Calculated properties

DD-RSH-CAM predicts that monoclinic Ag2 Cu1 Fr1 S2 (C2/m, #12) has a computed min. direct gap of 4.042 eV. DD-RSH-CAM predicts that tetragonal O6 Sc1 Ta1 Zr1 (P4_2nm, #102) (+0.75% shear strain between [001] and [110]) has a computed min. direct gap of 5.986 eV.